According to r2SCAN+rVV10, the reaction Ru(EtCp)2 → C14H17Ru* + H* (by C-H scission, on the surface's metal atoms; Ru(EtCp)2 = bis(ethylcyclopentadienyl)ruthenium) on (0001) face of ruthenium with atomic oxygen adsorbed in one of every four hcp hollows (2×2 periodicity) (simulation cell cross-section 1.01 nm²) (remark: not checked against measurements) has a ΔE, separated reactants → adsorbed products, annealed surface of -1.49 eV.

At the optB88-vdW//rev-vdW-DF2 level, cleavage of hydrogen from surface-bound PH2, with PH and H both staying adsorbed, on Mo3Si(110) terminated by silicon (remark: not checked against measurements) shows a reaction energy at infinite separation of the adsorbed species of -0.28 eV.

At the rev-vdW-DF2 level, the reaction W(CO)6* + O* → W(CO)5* + CO2* on W(110) (remark: this method puts whole depositions too far uphill) shows a reaction energy at infinite separation of the adsorbed species of -4.31 eV.

At the RPBE//rev-vdW-DF2 level, the reaction CCCCC* → CCC* + C2* on Si-terminated PtSi(011) (axes b < a < c) (remark: not checked against measurements; the surface itself rearranges) shows a reaction energy at infinite separation of the adsorbed species of 1.58 eV.

At the rev-vdW-DF2//r2SCAN+rVV10 level, the etch step F(g) → F (on the site's own Ge), with the surface's Si-Si and Ge-F parted (the first reaction of F• near the Ge-Si back bond of (*Si)GeF3; once the site has reacted with 2 F2; Ge in place of the reacting Si atom) on (2×1)-reconstructed Si(100) carrying one F on every dimer atom (1.18 nm^2 surface supercell) (remark: not checked against measurements) shows a product energy with respect to the separated reactants of -3.75 eV.

At the r2SCAN+rVV10//rev-vdW-DF2 level, the reaction CH3CHNH* → CH3CNH* + H* on Rh(111) (remark: not checked against measurements; the slab's lower magnetic state isn't used) shows a reaction energy at infinite separation of the adsorbed species of -0.46 eV.

At the r2SCAN+rVV10 level, the reaction HfCl4 → HfCl3* + Cl* at a full inhibitor layer of aniline (bound by aniline + OH* → C6H6N* + H2O; 3.6 per nm²) on wurtzite CoO(0001) with 5.7 bridging OH per nm² (a model of native cobalt oxide) (simulation cell cross-section 1.40 nm²) (remark: not checked against measurements; other bonds change too) shows a reaction energy to the adsorbed products, relative to the separated reactants of -3.01 eV.

According to rev-vdW-DF2//r2SCAN+rVV10, the reaction H(g) + H* → H2(g) (abstraction by a radical) at a surface Ge atom next to Si on H/Si(001)-(2×1) (periodic surface cell, 2.36 nm²) (remark: not checked against measurements) has a net reaction energy including product desorption, from separated reactants to separated products of -1.61 eV, an energy of the adsorbed products relative to the separated reactants, before desorption of -1.65 eV and a product desorption energy of 0.04 eV.

At the r2SCAN+rVV10//rev-vdW-DF2 level, cleavage of iodine from surface-bound AlClI, with AlCl and I both staying adsorbed, on Al3Ti(110) terminated by aluminum (remark: this method puts whole depositions too far uphill) shows a reaction energy at infinite separation of the adsorbed species of 0.24 eV.

According to rev-vdW-DF2//r2SCAN+rVV10, the reaction Ru(EtCp)2 → C14H17Ru* + H* (by C-H scission; Ru(EtCp)2 = bis(ethylcyclopentadienyl)ruthenium) at a full inhibitor layer of bis(dimethylamino)dimethylsilane (bound by SiMe2(NMe2)2 → SiC6H17N2* + ½ H2; 2.0 per nm²), less one molecule per cell, on bare Mo(110) (1.54 nm² cell) (remark: not checked against measurements; the inhibitors move aside, over an unknown barrier) has a reaction energy to the adsorbed products, relative to the separated reactants of -2.10 eV.

According to HSE06-D3(BJ)//r2SCAN+rVV10, the reaction N-H* + Ru(EtCp)2 → N-Ru(EtCp)* + EtCpH (Ru(EtCp)2 = bis(ethylcyclopentadienyl)ruthenium) at a full inhibitor layer of HCOOH (bound by HCOOH + NH2* → CHO2* + NH3; 4.3 per nm²), less one molecule per cell, on amorphous Si3N4 with 4.3 NH2 and 4.3 NH per nm² (1.16 nm² cell) (remark: not checked against measurements; its edge-sharing tetrahedra may be unusually reactive; one patch of a glass that a learned potential made; the slab has a lower form) has a reaction energy to the adsorbed products, relative to the separated reactants of 0.94 eV.

According to RPBE//rev-vdW-DF2, scission of chemisorbed SiHCl3 into adsorbed SiCl3 and adsorbed H on CsCl-type RuSi(110) with Ru/Si termination (remark: not checked against measurements) has a reaction energy at infinite separation of the adsorbed species of -1.13 eV.

According to optB88-vdW//rev-vdW-DF2, the surface reaction cyclo[C(CH2CH3)(SiCl)CHCHCHCH](ads) → EtCp(ads) + SiCl(ads) on Si-terminated IrSi(011) (b < a < c setting) (remark: not checked against measurements) has a reaction energy at infinite separation of the adsorbed species of 0.12 eV.

According to rev-vdW-DF2, the reaction cyclo[CH2CH2CH2CH2CH]* → cyclo[CH2CH2CH2CHCH]* + H* on Ni-terminated δ-Ni2Si(100) (axes b < a < c) (remark: not checked against measurements) has a reaction energy at infinite separation of the adsorbed species of -0.32 eV.

At the r2SCAN+rVV10 level, the reaction O-H* + SiHCl3 → O-SiHCl2* + HCl on a-SiO2 (4.1 OH/nm²) (simulation cell cross-section 1.45 nm²) (remark: not checked against measurements; one patch of a glass that a learned potential made; the reference surface relaxed to a lower form; the slab has a lower form) shows a reaction energy to the adsorbed products, relative to the separated reactants of -0.73 eV, a net reaction energy with reactants and products at infinite separation of -0.29 eV and a by-product desorption energy of 0.44 eV.

At the rev-vdW-DF2//r2SCAN+rVV10 level, the reaction C4H10O3P* + H2 → BuPO3H2 + H* at a full inhibitor layer of butylphosphonic acid (bound by BuPO3H2 + OH* → PC4H10O3* + H2O; 5.4 per nm²) on a-Al2O3 (7.2 OH/nm²) (simulation cell cross-section 1.11 nm²) (remark: r2SCAN+rVV10 missed its lab check on layers' densities and losses; one patch of a glass that a learned potential made; other bonds change too; the reference surface relaxed to a lower form; the slab has a lower form) shows a net reaction energy with reactants and products at infinite separation of 2.33 eV and a by-product desorption energy of 0.81 eV.

According to RPBE//rev-vdW-DF2, the reaction Ti(N(CH3)2)2(NH2)* → Ti(N(CH3)2)(NH2)* + N(CH3)2* on N/Ti-terminated TiN(100) (remark: this method puts whole depositions too far uphill) has a reaction energy at infinite separation of the adsorbed species of 0.58 eV.

At the optB88-vdW//rev-vdW-DF2 level, the reaction Cu(iPr-amd)* → Cu(CH3CH(CH3)NC(CH3)NC(CH3)CH3)* + H* on Cu(111) (iPr-amd: N,N'-diisopropylacetamidinate) (remark: this method puts whole depositions too far uphill) shows a reaction energy at infinite separation of the adsorbed species of -0.01 eV.

According to rev-vdW-DF2, NH3* + O* -> NH2* + OH* on Al/Ni-terminated NiAl (110) (remark: not checked against measurements) has a reaction energy at infinite separation of the adsorbed species of 0.49 eV.

At the r2SCAN+rVV10//rev-vdW-DF2 level, the reaction SiH2OC(CH3)(CHC(CH3)(O))* → acac* + SiH2* on Si-terminated NiSi2(111) (acac: acetylacetonate) (remark: not checked against measurements) shows a reaction energy at infinite separation of the adsorbed species of 0.70 eV.

At the r2SCAN+rVV10 level, the reaction Al-O + H2O → Al-OH + H-O of one molecule with one Al-O bond in a-Al3O3N (single representative site, d(Al–O) = 1.84 Å, attacked Al coordination: 3 O + 1 N, leaving O coordination: 3 Al, ∠Al–O–Al = 112° and 141° to the breaking bond) (remark: this method missed its lab check on reaction energies; a learned potential made the glass; other bonds change too; the search is unsure in glasses with a metal; the molecule falls apart with no barrier) shows a reaction energy ΔE referenced to the isolated molecule and the bare glass, negative if favorable of 0.69 eV.

At the PBE0-D3(BJ) on r2SCAN+rVV10 geometries level, the reaction Si-O + H2O → Si-OH + H-O of one molecule with one Si-O bond in amorphous silicon oxycarbide with 9% C and no H (modelled as Si42C10O64) (mean over 3 typical bonds) (remark: the same calculation in r2SCAN+rVV10 missed its lab check on reaction energies; the glass is a bond-switching model; at some sites the attacked bond doesn't fully break) shows a reaction energy ΔE referenced to the isolated molecule and the bare glass, negative if favorable of 0.47 eV.

According to optB88-vdW//rev-vdW-DF2, MoOBr2* → MoBr2* + O* on the Si-terminated (10-11) surface of hexagonal MoSi2 (remark: this method puts whole depositions too far uphill) has a reaction energy at infinite separation of the adsorbed species of 0.38 eV.

At the optB88-vdW//rev-vdW-DF2 level, the reaction SiHCH3* → SiCH3* + H* on Si-terminated MnP-type RhSi(011) (axes b < a < c) (remark: not checked against measurements) shows a reaction energy at infinite separation of the adsorbed species of 0.02 eV.